Computed values

formula, case, method, remark, "F 1s core ionization energy (relative to the vacuum level of the surface with no adsorbate, calibrated using one experimental peak) [eV]"
monoclinic ZrO2(-111) hydroxylated to 4.5 bridged OH groups/nm², "F atom (bonded to Xe, and to Zr of the surface) of intact adsorbed XeF2, coverage = 0.75/nm2", r²SCAN ΔSCF on r²SCAN+rVV10 geometries, "its lab check passed, but had no case like this; at best metastable, as a reacted form is lower; less sure, as electrons probably drifted into a level that the hole pulls down", 689.89